{"formula": "one antimony atom on an unsupported GaS monolayer with one sulfur vacancy on the upper side", "case": "TS for passing through the sheet", "xc": "r2SCAN+rVV10", "height above the mid-plane of the sheet [angstrom]": -2.39, "q_Bader(Sb) [e]": 0.04, "μ_Sb (Hirshfeld) [μ_B]": 0.07, "net spin magnetization [μ_B]": 1, "minimum Sb–S distance [angstrom]": 2.42, "minimum Sb–Ga distance [angstrom]": 2.51}
{"formula": "single Y atom on freestanding 1T-PtSe2 monolayer with one Se vacancy in the top Se layer", "case": "TS for passing through the sheet", "xc": "r2SCAN+rVV10", "height above the mid-plane of the sheet [angstrom]": -2.23, "q_Bader(Y) [e]": 1.85, "μ_Y (Hirshfeld) [μ_B]": 0.00, "net spin magnetization [μ_B]": 1, "minimum Y–Se distance [angstrom]": 2.59, "minimum Y–Pt distance [angstrom]": 2.61}
{"formula": "single Sr adatom on a free-standing h-BN monolayer containing a single N vacancy", "case": "adatom site after deposition from below", "xc": "r2SCAN+rVV10", "remark": "this method missed its lab check", "height above the mid-plane of the sheet [angstrom]": -2.48}
{"formula": "one Co atom on free-standing monolayer h-BN with a Stone-Wales defect", "case": "where it lands from above", "xc": "r2SCAN+rVV10", "remark": "this method missed its lab check; the atom heals the defect", "height above the mid-plane of the sheet [angstrom]": 2.17}
{"formula": "single Hf atom on freestanding 1T-ZrS2 monolayer with one S vacancy in the top S layer", "case": "adatom arriving from the upper side, at its relaxed position", "xc": "r2SCAN+rVV10", "remark": "this method missed its lab check", "height above the mid-plane of the sheet [angstrom]": 2.26}
{"formula": "one Ru atom on substrate-free monolayer 1H-TaS2 with an isolated O_S point defect in the top S sublayer", "case": "adatom site after deposition from below", "xc": "rev-vdW-DF2", "remark": "the same calculation in r2SCAN+rVV10 missed its lab check", "height above the mid-plane of the sheet [angstrom]": -1.75}
{"formula": "one hafnium atom on an unsupported InSe monolayer with one selenium vacancy on the upper side", "case": "in its most strongly bound position", "xc": "r2SCAN+rVV10", "remark": "the atom pulls one of the sheet's from its place; a lower state that displaces an atom of the sheet isn't counted", "height above the mid-plane of the sheet [angstrom]": -0.03, "q_Bader(Hf) [e]": 1.28, "μ_Hf (Hirshfeld) [μ_B]": 0.00, "net spin magnetization [μ_B]": 0, "minimum Hf–In distance [angstrom]": 2.81, "minimum Hf–Se distance [angstrom]": 2.83}
{"formula": "one Ga atom on free-standing monolayer 1H-WS2 with one S vacancy in the upper face", "case": "where it lands from above", "xc": "r2SCAN+rVV10", "remark": "this method missed its lab check", "height above the mid-plane of the sheet [angstrom]": 2.65}